compound & space group & functional & density of states within about 0.4 eV of the Fermi level [states/eV per atom] \\
\hline
Hf2Nb2Ti3C7 & R-3m & r²SCAN & 0.200 \\